DFT results

Formula & Space group & Method & Result \\
\hline
Sn$_4$BiTeSe$_2$ & P2/m & r²SCAN+rVV10 & D(E$_F$) with spin-orbit interaction 0.43 per eV per atom \\
PtY$_3$O & Cmcm & r²SCAN & D(E$_F$) with spin-orbit interaction 0.64 per eV per atom; atomisation energy per atom including spin-orbit effects 5.87 eV per atom \\